Crystal, Symmetry, Method, Volume per atom [Å³ per atom]
orthorhombic Co1 Ta1, Cmcm, HSE06, 14